DFT results

uncovered Cu(111) compared with a SiOCH surrogate, methylated amorphous SiO2 carrying 2.8 Si-bound CH3 and 1.4 OH per nm², initial uptake of (2,4-dimethylpentadienyl)(ethylcyclopentadienyl)ruthenium after the inhibitor bis(dimethylamino)dimethylsilane (100 Pa; a full layer wherever it stays), at 10 Pa precursor
functional: transition-state theory on r²SCAN+rVV10 (no better than guessing on published processes)
remark: this method missed its lab check on sticking probabilities; first steps on ideal surfaces, not a film's selectivity; one patch of a glass that a learned potential made; the slab may have a lower form; this approach missed its lab check on selectivity; uptake on Cu(111) may be too high; uptake on SiOCH is rough
log10 of the relative uptake rate on Cu(111) versus SiOCH at 150 °C: 18.9
log10 of the relative uptake rate on Cu(111) versus SiOCH at 250 °C: 14.3
log10 of the relative uptake rate on Cu(111) versus SiOCH at 350 °C: 11.7